DFT results

r2SCAN predicts that Hf (No. 42) has an unscreened free-carrier plasma energy ħω_p of 4.01 eV, an unscreened plasma energy (minimum over polarisation directions) of 3.47 eV, an energy of the lowest plasmon mode of 16.67 eV, a solar absorptance of an opaque sample of 40 %, a visible light transmittance of a 10 nm film of 24 % and a spectral width of the hyperbolic regime of 0.00 eV.

r2SCAN predicts that GaZr6P2 (No. 189) has an unscreened free-carrier plasma energy ħω_p of 2.37 eV, an unscreened plasma energy (minimum over polarisation directions) of 1.72 eV, an energy of the lowest plasmon mode of 17.68 eV, a quasi-static Q_LSPR (−ε1/ε2) at 633 nm of 0.25, a solar absorptance of an opaque sample of 44 % and a visible light transmittance of a 10 nm film of 23 %.

r2SCAN gives Ni2CuAuN (P4/mmm) an unscreened free-carrier plasma energy ħω_p of 3.63 eV, an unscreened plasma energy (minimum over polarisation directions) of 2.48 eV, a solar absorptance of an opaque sample of 50 %, a visible light transmittance of a 10 nm film of 28 %, a spectral width of the hyperbolic regime of 0.00 eV and an average interband dielectric loss factor ε″ over the 800–2500 nm band of 22.

r2SCAN predicts that SrBa2 (No. 71) has an unscreened free-carrier plasma energy ħω_p of 2.05 eV, an unscreened plasma energy (minimum over polarisation directions) of 1.86 eV, an energy of the lowest plasmon mode of 6.93 eV, a quasi-static Q_LSPR (−ε1/ε2) at 633 nm of 0.67, a solar absorptance of an opaque sample of 44 % and a visible light transmittance of a 10 nm film of 53 %.